Formula & Space group & System & Theory & Remark & Formation energy [eV/atom] \\
\hline
FePd2O6 & No. 162 & 2D sheet, 1 layer thick & r2SCAN & doubtful: it includes the strain energy of another functional's geometry & -0.64 \\
InSeO3F & P21/m & - & PBEsol & - & -1.44 \\
MgIr2O6 & No. 136 & - & MACE-MPA-0 (machine-learned potential) & - & -1.33 \\
Mg3Ni2PdGa3 & No. 174 & - & SevenNet-0 (machine-learned potential) & doubtful: it relaxed to a cell whose proportions differ from the given one's by over 8% & -0.44 \\